DFT results

Ag [Fm-3m] by r2SCAN meta-GGA => density of states within about 0.2 eV of the Fermi energy 0.264 states/eV per atom, average electron speed at the Fermi level 14.54 10⁵ m/s